Simulation summary

Calculations on GaAlSb2 in R3m, No. 160 with DFT (PBE) yield a single-crystal elastic constant C33 of 96.04 GPa, a single-crystal elastic constant C44 of 25.61 GPa, a Voigt-Reuss-Hill Poisson ratio ν_VRH of 0.244, a Vickers hardness predicted by an empirical model of 4.381 GPa, a longitudinal wave speed cL in a polycrystal of 4.270 km s⁻¹ and a transverse elastic wave velocity in the polycrystal of 2.486 km s⁻¹. As measured, Al0.5Ga0.5Sb (alloy, F-43m) has a Knoop hardness of 335 kgf/mm² (polycrystal).
Calculations on CoPtNi2Si4 in Pm, No. 6 (ε_[100] = +0.8%, uniaxial) with optB88-vdW yield an electronic DOS in a window of about ±0.2 eV centered on the Fermi energy of 0.282 states/eV per atom.
With HSE06@PBE, we obtain for a 2D sheet of HfS2 an ionization potential (IP) of 6.96 eV.
Calculations on PdAuAg6 in P4/mmm, No. 123 with DFT (PBEsol) yield a volume per atom of 16.4 Å3/atom.